Crystal  System  Functional  Remark  Initial-state O 1s core-level shift (CLS) from the mean O binding energy in the defect-free film [eV]  Initial-state contribution to the O 1s binding energy shift, referenced to the same atom with no defect present [eV]
low-density non-crystalline InGaZnO$_{4}$ (mass density 5.53 g/cm³)  O atom (bonded to 2 In and 1 Zn; 3.54 Å from the defect) at interstitial H (charge +1; as a hydroxyl; nearest metals In at 2.6 Å, In at 2.6 Å, Ga at 2.8 Å, Zn at 3.1 Å and In at 3.1 Å)  r²SCAN  not checked against measurements; a learned potential made the glass; includes a lasting rearrangement of the glass; without the cell's charged background, about 0.2 eV higher per unit of positive charge; with the core hole its sign may differ  -0.18  -0.01